Calculated properties

amorphous InGaZnO4 (cooled at 270 K/ps), Zn atom (neighbours O at 1.86, 1.90 and 2.00 Å; nearest metal Ga at 3.03 Å; 2.63 Å from the defect) at interstitial H (charge +1; as a hydroxyl; nearest metals Zn at 2.4 Å, Zn at 2.6 Å, In at 2.7 Å, Ga at 3.0 Å and In at 3.0 Å); r2SCAN meta-GGA (remark: such values missed their lab check; a learned potential made the glass; includes a lasting rearrangement of the glass); ⁶⁷Zn NQCC (C_Q): 47.4 MHz; η_Q: 0.57